With r²SCAN, we obtain for GeN₃P [P2₁, monoclinic] a calculated rate of change of the minimum vertical gap with the natural logarithm of volume of -6.12 eV and a K of 118 GPa.
Calculations on BaInPd₂ [P6₃/mmc, hexagonal] with r²SCAN yield an E_f of -0.69 eV/atom.